{"formula": "aqueous reaction Si(NH2)3-N(SiH3)2 + H3PO4 + H3O⁺ (Si–N cleavage, silicon nitride cluster model)", "case": "3 more waters included explicitly, 1 mol dm⁻³ etchant with its components already associated, proceeds associatively", "xc": "ωB97M-V/C-PCM//B3LYP-D4", "remark": "this method missed its lab check", "Gibbs energy of the fifth transition state relative to the separated reactants (3 H transfers, 25 °C) [kJ/mol]": -54.3, "Gibbs energy of the fifth intermediate relative to the separated reactants (adduct, 25 °C) [kJ/mol]": -96.2, "Gibbs energy of the sixth transition state relative to the separated reactants (Si-N breaks, 25 °C) [kJ/mol]": -77.0, "Gibbs energy of the product complex relative to the separated reactants (25 °C) [kJ/mol]": -96.1}
{"formula": "scission of the Si-N bond of Si(NHSiH3)F2-NHSiH3 (a Si3N4 model cluster) by H2F3⁻ in aqueous solution", "case": "3 additional explicit water molecules, 1 M etchant, associative mechanism", "xc": "ωB97M-V/C-PCM//B3LYP-D4", "remark": "this method missed its lab check; no saddle was found, so a constrained structure stands in for it", "Gibbs energy of the fifth transition state relative to the separated reactants (Si-N breaks, 25 °C) [kJ/mol]": -20.4}